crystal; symmetry; case; functional; calculated bandgap [eV]; experiment
Ge3Mo5; I4/mcm; -; r²SCAN; 0.00; band gap = 0 eV (metallic, no gap)
C2GaMo3; P63/mmc; -; HSE03; 0.00; -
Mn2Ni4PdPt; Pmmm; ε_biax = +2.25% in the (001) plane, all other strains zero; PBEsol; 0.00; -
As2CoW; P63/mmc; at the lattice parameters of CoWP2; PBEsol; 0.00; -
MgMnSe2; P-4m2; at 3 gigapascals; HSE06; 2.45; -
AgHfNb; I4mm; at the lattice parameters of HfZrAg; PBEsol+SOC; 0.00; -
C10H6Cl2AuI4N2; P-1; -3% (001) biaxial strain; r²SCAN+rVV10; 0.00; -
Cu2CdGeTe4; I-4; -4.5% biaxial strain in the (001) plane; HSE06; 0.36; -